DFT results

| Crystal | Symmetry | Theory | Result |
|---|---|---|---|
| Zr₃HfO₈ | P4̄m2 | HSE06@PBE | calculated E_gap 6.17 eV |
| GaBiSe₂Te | Cm | r²SCAN | electron effective mass m* 0.34 m0 |